{"formula": "a single Co adatom on Rh(111) under 3% of biaxial compression", "xc": "PBEsol", "shortest distance to an Rh atom at the transition state of the lowest-barrier hop [Å]": 2.28, "adatom height at the transition state of the easiest hop, relative to the clean surface's outermost atom [Å]": 1.84, "q_Bader(TS), lowest-barrier hop [e]": 0.33, "absolute Hirshfeld spin moment of the adatom at the saddle point of the easiest hop [μ_B]": 2.11}